Calculated properties

arsenopyrite FeAsS (-2.25% biaxial strain in the (001) plane) was studied in HSE (remark: doubtful: the k-points may have missed a band edge, or a crossing of bands), where its computed lowest direct bandgap equals 1.833 eV. Experimentally, unstrained FeAsS (P21/c) has a band gap of 0.78 eV.
antifluorite Rb2Se (Fm-3m, cubic) (at 4 GPa) was studied in PBE+SOC, where its computed lowest direct bandgap equals 2.619 eV.